the reactant complex of the gas-phase reaction HfI4 + cyclo[NHSiH2NHSiH2] → Hf(cyclo[NSiH2NHSiH2])I3 + HI (singlet; second reactant: a molecular model of a silazane ring of two Si; surface modeled: silicon nitride) was studied in ωB97X-D3(BJ), where its q$_{Hirshfeld}$ (first reactant fragment) equals -0.12 e.
the reactant complex of the gas-phase reaction Ru(C6H6) + Si(OH)4 → RuH(OSi(OH)3)(C6H6) (triplet; second reactant: a molecular model of a silanol, in a model with no Si-H; surface modeled: silica) was studied in ωB97X-D3(BJ), where its q$_{Hirshfeld}$ (first reactant fragment) equals -0.01 e and its net spin population on the first reactant fragment equals 1.94.
Within ωB97X-D3(BJ), the reactant complex (RC) for the ligand-exchange reaction RuCl₄ + SiH₃N(CH₃)₂ → Ru(N(CH₃)₂)Cl₃ + SiH₃Cl in the gas phase (multiplicity: singlet) is found to have a q$_{Hirshfeld}$ (first reactant fragment) of -0.11 e and a magnitude of the net spin population on the first reactant's atoms of 0.00.
the reactant complex of the gas-phase abstraction Ni(acac)2 + H → Ni(CH3C(O)CHC(CH2)O)(acac) + H2 (quartet; acac: acetylacetonate) was studied in ωB97X-D3(BJ), where its q$_{Hirshfeld}$ (first reactant fragment) equals -0.02 e and its net spin population on the first reactant fragment equals 2.04.
the reactant complex of the gas-phase oxidative addition Ru(PhEt) + CH3OH → RuH(CH3O)(PhEt) (triplet; PhEt: ethylbenzene) was studied in ωB97X-D3(BJ), where its q$_{Hirshfeld}$ (first reactant fragment) equals -0.15 e and its net spin population on the first reactant fragment equals 1.95.
the reactant complex of the gas-phase reaction HfCl4 + cyclo[NHSiH2NHSiH2] → Hf(NHSiH2NHSiH2Cl)Cl3 (singlet; second reactant: a molecular model of a silazane ring of two Si; surface modeled: silicon nitride) was studied in ωB97X-D3(BJ), where its q$_{Hirshfeld}$ (first reactant fragment) equals -0.18 e.
Within ωB97X-V, the product complex of the gas-phase ligand exchange Co(CH2CHCH2)(CO)3 + Zn(C2H5)2 → Co(C2H5)(CO)3 + Zn(CH2CHCH2)(C2H5) (singlet) is found to have a q$_{Hirshfeld}$ (first reactant fragment) of -0.14 e.
Within ωB97X-V, an intermediate of the gas-phase ligand exchange WOCl4 + Al(N(CH3)2)3 → WO(N(CH3)2)Cl3 + Al(N(CH3)2)2Cl (singlet, with both the old and the new bonds) is found to have a q$_{Hirshfeld}$ (first reactant fragment) of 0.02 e.